The complex formed by a hafnium-site vacancy and substitutional tungsten on the hafnium site in monoclinic HfO<sub>2</sub> (P2<sub>1</sub>/c, no. 14) (charge -1, spin 1/2, about C1 symmetry, nucleus: Hf with 7 O at 2.05 to 2.26 Å, 3.63 Å from the atom with the most spin) was studied in HSE06 (remark: this charge is never the stable one; the isotropic part lacks core polarization), where its ¹⁷⁷Hf A-tensor eigenvalue of smallest magnitude equals -1.44 MHz, its intermediate-magnitude principal value of the ¹⁷⁷Hf hyperfine tensor equals -1.69 MHz and its largest-magnitude principal value of the ¹⁷⁷Hf hyperfine tensor equals -1.75 MHz.
Within HSE06, the complex formed by substitutional titanium on the hafnium site and substitutional fluorine on the oxygen site in HfZrO<sub>4</sub> (Pc, no. 7) (polar orthorhombic phase, Hf and Zr in alternate (001) planes, charge +2, spin 1/2, on the O site with 1 Hf and 2 Zr at a mean 2.11 Å, about C1 symmetry, nucleus: Hf with 7 O at 2.11 to 2.22 Å, 2.16 Å from the atom with the most spin) (remark: hardly checked against measurements for such a metal; the isotropic part lacks core polarization) is found to have a ¹⁷⁷Hf A-tensor eigenvalue of smallest magnitude of -14.5 MHz, an intermediate-magnitude principal value of the ¹⁷⁷Hf hyperfine tensor of -14.6 MHz and a largest-magnitude principal value of the ¹⁷⁷Hf hyperfine tensor of -16.1 MHz.